Cs2Ni(PO4)(OH) (P21) was studied in r²SCAN, where its density equals 4.13 g/cm³, its energy above competing phases equals 60 meV/atom and its cohesive energy equals 4.51 eV/atom. Within r²SCAN, Mn3Cr2O8 (C2/m) is found to have a density of 4.87 g/cm³, a cohesive energy of 5.16 eV/atom and a states at Fermi level of 0.345 per eV per atom. Within r²SCAN, Mg2HgF6 (Pnma) is found to have a density of 5.55 g/cm³, an energy above competing phases of 19 meV/atom and a cohesive energy of 4.09 eV/atom. Cu5ScS4 (P2/m) was studied in r²SCAN, where its density equals 5.09 g/cm³, its energy above competing phases equals 46 meV/atom and its cohesive energy equals 4.22 eV/atom. HfIrSb (P-62m) was studied in rev-vdW-DF2, where its density equals 14.09 g/cm³, its energy above competing phases equals 316 meV/atom and its states at Fermi level equals 0.19 per eV per atom. GdIBr (P-3m1) was studied in r2SCAN+rVV10, where its density equals 6.09 g/cm³ and its cohesive energy equals 4.15 eV/atom. Within GGA-PBE, Cs2Pt3S4 (Fmmm) is found to have a density of 6.29 g/cm³, an energy above competing phases of -35 meV/atom and a cohesive energy of 4.13 eV/atom. Within r2SCAN+U+rVV10, Cs2NbVBr6 (Pmm2) is found to have a density of 4.77 g/cm³. Within r2SCAN+U, Cs2CrF4 (P4/mmm) is found to have a density of 3.76 g/cm³ and an energy above competing phases of 79 meV/atom. BeVO2(AsO4) (P1) was studied in r²SCAN, where its density equals 2.60 g/cm³, its energy above competing phases equals 61 meV/atom and its cohesive energy equals 5.22 eV/atom. Within r²SCAN, Fe2PdP (I-42m) is found to have a density of 8.13 g/cm³, a cohesive energy of 4.45 eV/atom and a states at Fermi level of 0.458 per eV per atom. Within r²SCAN, Be2H2O (I-4m2) is found to have a density of 1.50 g/cm³ and a cohesive energy of 4.18 eV/atom. LaGd4N5 (R-3m) was studied in r²SCAN, where its density equals 8.70 g/cm³, its energy above competing phases equals 19 meV/atom, its cohesive energy equals 6.10 eV/atom and its states at Fermi level equals 0.02 per eV per atom. Within r2SCAN+rVV10, TlB3O5 (P212121) is found to have a density of 4.97 g/cm³, an energy above competing phases of 9 meV/atom and a cohesive energy of 6.31 eV/atom. CaFeF6 (P-1) was studied in r2SCAN+U, where its density equals 3.14 g/cm³. Within r²SCAN, Ti2Ta3Al2C3 (R-3m) is found to have a density of 8.99 g/cm³, a cohesive energy of 7.07 eV/atom and a states at Fermi level of 0.33 per eV per atom. BaPb3I8 (R-3m) was studied in r2SCAN+rVV10, where its density equals 5.52 g/cm³, its energy above competing phases equals 42 meV/atom and its cohesive energy equals 2.96 eV/atom. SmBi2 (Cmcm) was studied in r²SCAN, where its density equals 10.33 g/cm³, its energy above competing phases equals 85 meV/atom and its states at Fermi level equals 0.46 per eV per atom. Co3Cu (P63/mmc) was studied in r²SCAN, where its density equals 9.11 g/cm³, its energy above competing phases equals 84 meV/atom, its cohesive energy equals 4.43 eV/atom and its states at Fermi level equals 0.64 per eV per atom. Gd3O2NH2 (R3m) was studied in GGA-PBE, where its density equals 7.92 g/cm³, its energy above competing phases equals 27 meV/atom and its cohesive energy equals 5.42 eV/atom. Within r2SCAN+U, NiNb2O6 (P42/mnm) is found to have a density of 5.55 g/cm³. Within r²SCAN, Mn2Ga5 (P4/mbm) is found to have a density of 7.32 g/cm³, an energy above competing phases of 18 meV/atom, a cohesive energy of 3.10 eV/atom and a states at Fermi level of 0.35 per eV per atom. MgFe(CO3)2 (R-3) was studied in r2SCAN+U, where its density equals 3.49 g/cm³ and its energy above competing phases equals -1 meV/atom. In experiments on MgFe(CO3)2 (pistomesite, R-3c), the density is 3.5 g/cm³. In2Te3 (P21/c) was studied in r2SCAN+rVV10, where its density equals 5.41 g/cm³, its energy above competing phases equals 32 meV/atom and its cohesive energy equals 2.95 eV/atom. In experiments on In2Te3 (F-43m), the density is 5.8 g/cm³ and the cohesive energy is 2.72 eV per atom (heats of formation). MgRhSi (Pnma) was studied in r²SCAN, where its density equals 5.61 g/cm³, its energy above competing phases equals -67 meV/atom, its cohesive energy equals 4.69 eV/atom and its states at Fermi level equals 0.37 per eV per atom. Within r²SCAN, RbNbBr3 (P63/mmc) is found to have a density of 4.46 g/cm³, an energy above competing phases of 87 meV/atom and a cohesive energy of 3.58 eV/atom. Ba5Pd5Pt (Amm2) was studied in r²SCAN, where its density equals 7.33 g/cm³, its energy above competing phases equals 44 meV/atom, its cohesive energy equals 3.92 eV/atom and its states at Fermi level equals 0.18 per eV per atom. Zr2Ir6B (Fm-3m) was studied in GGA-PBEsol, where its density equals 17.26 g/cm³ and its states at Fermi level equals 0.37 per eV per atom. Within GGA-PBE, La3TiVN6 (I4mm) (spin-restricted) is found to have a density of 6.33 g/cm³, a cohesive energy of 6.36 eV/atom and a states at Fermi level of 0.12 per eV per atom. CsCaRh4As4 (P4/mmm) was studied in r²SCAN, where its density equals 6.89 g/cm³, its cohesive energy equals 4.38 eV/atom and its states at Fermi level equals 0.553 per eV per atom. Mn8Ir2Pt7Ga2 (I4mm) was studied in r²SCAN, where its density equals 13.58 g/cm³, its cohesive energy equals 5.12 eV/atom and its states at Fermi level equals 0.451 per eV per atom. Within r²SCAN, Cd2MnOsO6 (P21/m) is found to have a density of 8.36 g/cm³, an energy above competing phases of 69 meV/atom and a cohesive energy of 4.46 eV/atom.